DFT results

clean gold (111) surface, ordered monolayer of the amine C10H6F17N (R-NH2 → RNH2*, R = 1H,1H,2H,2H-perfluorodecyl), Γ = 3.43 molecules nm⁻², 1/cell; r2SCAN+rVV10 on rev-vdW-DF2 geometries (remark: not checked against measurements; without the herringbone reconstruction); reaction energy per molecule (from the uncoated surface and the gas, negative if favourable): -1.61 eV; work function of the uncoated surface: 5.28 eV
beta-ZrF4 (-111), reaction ZrH3* + F* + SiH4(g) → ZrH4* + SiH3F(g) at a top Zr atom (originally bonded to 6 F), cell area 1.80 nm²; ωB97M-V//r2SCAN+rVV10 (remark: not checked against measurements); reaction energy of the ligand's uptake: 0.36 eV
reaction Al(EtCp)Cl* → Al(EtCp)* + Cl* on Al-terminated NiAl(100); r2SCAN+rVV10//rev-vdW-DF2 (remark: this method puts whole depositions too far uphill; an adsorbate's ring lies on the surface, and has nearly left its metal); reaction energy (each species adsorbed separately): -0.09 eV
α-cristobalite SiO2(101) with 4.9 NH2 per nm², band of the rock of NH2 bonded to Hf and Si (one mode per cell) at the reacting site after the step N-H* + Hf(NEtMe)4 → N-Hf(NEtMe)3* + HNEtMe, 1.6 nm² cell; r2SCAN+rVV10 (remark: one of several forms of this termination; the product may have lower forms; less sure, as it couples to atoms that were held); share of the named motion in the band: 40 %
low-density amorphous InGaZnO4 (5.24 g/cm³), 15 O atoms (those within 4 Å of the defect) at an O vacancy with one H 2.4 Å away (charge -1; as H on metal; the missing O was bonded to 1 Ga and 2 Zn; the metals nearest to the vacant site are Zn at 1.5 Å, Ga at 1.6 Å, Zn at 1.6 Å, Zn at 3.5 Å and Ga at 3.6 Å); DFT-r2SCAN (remark: not checked against measurements; a learned potential made the glass; metals trap two of the electrons, and in HSE06 such forms are almost never as stable as charge +1; without the cell's charged background, about 0.2 eV higher per unit of positive charge); mean initial-state O 1s binding-energy shift (relative to the same atoms without the defect): -0.12 eV
CaMgSi2O6 with an amorphous structure, reaction Ca-O + H2 → Ca-H + H-O of one molecule with one Ca-O bond, one 2.33-Å bond chosen as typical, the Ca under attack bonded to 8 O, the departing O to 1 Si, 1 Mg and 2 Ca at 84°, 91° and 140° to that bond; transition-state theory on r2SCAN+rVV10 (remark: not checked against measurements; a learned potential made the glass; other bonds change too; the search is unsure in glasses with a metal; rough, as the saddle's unstable mode wasn't resolved; no tunnelling or back reaction); log10 of the rate per bond in s⁻¹ (in equilibrium with the gas at 1 bar, 400 °C): -9.8; log10 of the rate per bond in s⁻¹ (in equilibrium with the gas at 1 bar, 900 °C): -3.0
near-interface oxygen vacancy in the Al2O3/As-terminated In0.5Ga0.5As(001) stack, 1.3 Å into the amorphous Al2O3 from interface 2, the lower As-terminated (001) face of In0.5Ga0.5As against Al2O3, at a site bonded to 3 Al; DFT-HSE06 (remark: one site in one model; includes a wider rearrangement of the stack; not converged with the cell's size; a lower structure may be missing; this method missed its lab check; includes rebonding); mass-weighted displacement ΔQ between the charge states (+2/0): 25.8 amu^½ Å
cation-codoped polar orthorhombic Hf0.5Zr0.5O2 containing Mg (6.25% of cation sites) and Ta (12.5% of cation sites), no applied stress, random alloy modelled by one Hf13Zr13Ta4Mg2O64 SQS, single-domain, axis convention: 1 the longest axis, 3 parallel to P on the fluorite-referenced branch; DFT-r2SCAN (remark: not checked against measurements); elastic constant C11: 321 GPa; elastic constant C22: 384 GPa; elastic constant C33: 380 GPa; elastic constant C23: 122 GPa; elastic constant C13: 85 GPa; elastic constant C12: 122 GPa
C on O's site near the interface of amorphous HfO2 on amorphous InGaZn4O7, 6.2 Å into the amorphous InGaZn4O7 from interface 1; HISS (remark: one site in one model; one charge is only metastable; includes a wider rearrangement of the stack; an unsure charge correction; the same calculation in HSE06 missed its lab check); transition level above valence band of amorphous InGaZn4O7 (+6/+5): 5.45 eV
amorphous Si3N4 with 4.3 F and 4.3 NH per nm², N atom (bonded to H and 2 C, and to Si of the surface; donating an H bond to N) of intact adsorbed HNMe2, coverage 0.86 per nm²; r2SCAN on r2SCAN+rVV10 geometries (remark: one small patch, and a learned potential made the glass; the surface is metastable, as it has a lower form); Bader charge of N (ground state): -1.31 e; Bader charge of N (with the core hole, counting its charge): -1.26 e; adsorbate's gain of Bader electrons with the core hole (which overstates the charge transfer): 0.18
MgCp2 adsorbed on hydroxylated β-Ga2O3(010), with 5.8 terminal OH and 5.8 bridging OH per nm², molecularly adsorbed at 0.73 per nm²; r2SCAN+rVV10 (remark: partly dissociated, with a bond stretched by over 18%); net Bader charge on the adsorbate: 0.21 e; vacuum level shift on adsorption: 0.92 eV
initially unpassivated ruthenium (10-10) surface with chlorine adsorbed to an areal density of 2.2 atoms/nm², reaction HCl(g) → Cl(surface) + 1/2 H2(g), cell area 0.92 nm²; rev-vdW-DF2//r2SCAN+rVV10 (remark: r2SCAN+rVV10 missed its lab check; its electronic state is in doubt; r2SCAN+rVV10's magnetism here may be an artefact); mean reaction energy (from zero up to this coverage): -1.77 eV
clean silver (111) surface, ordered monolayer of the alkyne C8H6 (R-C≡CH → RCC* + ½ H2, R = phenyl), Γ = 4.63 molecules nm⁻², 2/cell; BEEF-vdW on rev-vdW-DF2 geometries (remark: this kind of calculation missed its lab check; such changes were mostly too negative); change in work function on coating: -1.32 eV
the aqueous cleavage of the Si-O bond of SiH(GeH3)2-OH (a cluster model of SiGe) by HF with H3O⁺, 3 further explicit waters, etchant at 1 mol/L, its parts already together, associative path; r2SCAN-D4/SMD//B3LYP-D4 (remark: this method missed its lab check); Gibbs energy barrier at 25 °C (largest rise from the reactants or any minimum reached first): 48.3 kJ/mol; log10 of the Eyring rate per bond in s⁻¹ (25 °C, 1 mol/L of preassociated etchant): 4.3
tetragonal HfSiO4 (hafnium orthosilicate) (I41/amd), nearest-neighbor Al_Si–F_O pair, charge 0, atom: Hf with 7 O at 2.05 to 2.28 Å and 1 F at 2.18 Å, 2.2 Å from the defect; DFT-r2SCAN; Bader charge of Hf (ground state): 2.74 e; change in the Bader charge of Hf (from the perfect crystal): 0.00 e
polar orthorhombic hafnium dioxide (Pca21), W_Hf center, charge -1, spin 3/2, about C1 symmetry, nucleus: O with 3 Hf at 2.03 to 2.12 Å, 2.79 Å from the atom with the most spin; PBEsol on HSE06 geometries (remark: the electron may be partly the host's own); isotropic ¹⁷O hyperfine coupling a: -10.3 MHz; axial ¹⁷O hyperfine coupling b (A∥ = a + 2b): -1.05 MHz; quadrupole coupling eQVzz/h of ¹⁷O: 0.82 MHz; net spin on the atom (in its Voronoi cell): 0.045 electrons
H-Ge(110) surface with each top Ge atom singly terminated, etch step (*Ge)(*GeH)2Ge(OCH3) + HF(g) → (*Ge)(*GeH)GeF(OCH3) + *GeH2 (HF breaking the Ge-Ge chain bond), in-plane cell area of 1.36 nm²; HSE06-D3(BJ)//r2SCAN+rVV10 with a ωB97M-V cluster correction (remark: r2SCAN+rVV10 missed its lab check on barriers); activation barrier (from the adsorbed state): 2.39 eV; transition-state energy (relative to the separated reactants): 1.96 eV; reverse barrier: 1.38 eV
SiCl3N(C(CH3)(NCH3))(CH3) adsorbed on NiSi(010) with mixed Ni/Si termination (lattice axes ordered b < a < c); rev-vdW-DF2 (remark: this method missed its lab check; a lower, chelated state may have been missed); adsorption energy (negative if bound): -1.66 eV; formation energy (against CH4(g), NH3(g), SiH4(g), HCl(g) and H2(g)): -0.20 eV
pristine Mo(110), band of the bend of SiH bonded to four Mo (the higher in wavenumber of 2 such; one mode per cell) at the reacting site after the step SiH2Cl* → SiH2* + Cl* (earlier: SiH2Cl2 dissociates at its bond to Cl), simulation cell of 1.1 nm²; DFT-PBEsol (remark: such values missed their lab check in r2SCAN+rVV10; the product may have lower forms); harmonic wavenumber: 570 cm-1
HfZrO4 (hafnium zirconate) (Pc), nearest-neighbor C_O–Ti_Hf pair, polar orthorhombic phase, Hf and Zr in alternate (001) planes, charge +1, spin 1/2, on the O site with 2 Hf and 1 Zr at a mean 2.11 Å, about C1 symmetry, nucleus: O with 2 Hf at 2.12 to 2.24 Å and 2 Zr at 2.15 to 2.24 Å, 4.75 Å from the atom with the most spin; DFT-HSE06 (remark: this charge is never the stable one); principal ¹⁷O hyperfine value (smallest in size): -6.23 MHz; principal ¹⁷O hyperfine value (middle in size): -6.26 MHz; principal ¹⁷O hyperfine value (largest in size): -10.3 MHz; core-polarization part of the isotropic ¹⁷O hyperfine coupling: 0.95 MHz
corundum (aluminium oxide), nearest-neighbor C_Al–Zn_Al pair, charge +1, spin 1/2, about C1 symmetry, nucleus: Zn with 5 O at 1.93 to 2.14 Å, part of the defect, 1.94 Å from the atom with the most spin; DD-PBE0 on HSE06 geometries (remark: the isotropic part lacks core polarization); isotropic ⁶⁷Zn hyperfine coupling a: -16.9 MHz; axial ⁶⁷Zn hyperfine coupling b (A∥ = a + 2b): 2.51 MHz
α-gallium(III) nitride, nearest-neighbor As_N–B_Ga pair, spin magnetic moments of 1 and 0 μB in charge states +1 and 0, respectively; DFT-r2SCAN (remark: such energies were too low in their lab check); vertical emission energy if radiative (electron capture at charge +1): 1.59 eV; vertical photoionization energy (hole release from charge +1): 0.77 eV
Mo diffusion along the coincidence-site-lattice interface between Ir(111) and O-terminated α-quartz SiO2(0001), coincidence-site match of 13:4 surface cells, θ = 13.9°, SiO2 strain -0.4%, -0.4%; DFT-r2SCAN (remark: this method missed its lab check; an idealized interface; metastable, as the host can rebuild around the defect); energy of the Mo interstitial or interstitialcy above the most stable state of Mo there: 0.54 eV
amorphous phase of In-Ga-Zn-O with 1:4:1 cation stoichiometry, O atom (bonded to 1 In and 2 Ga; 3.64 Å from the defect) at interstitial H (charge +1; as a hydroxyl; nearest metals Ga at 2.2 Å, Zn at 2.4 Å, Ga at 2.7 Å, In at 2.8 Å and In at 2.9 Å); DFT-r2SCAN (remark: not checked against measurements; a learned potential made the glass; without the cell's charged background, about 0.2 eV higher per unit of positive charge; with the core hole its sign may differ); initial-state O 1s binding-energy shift (relative to its element's mean in the defect-free film): -0.46 eV; initial-state O 1s binding-energy shift (relative to the same atom without the defect): 0.09 eV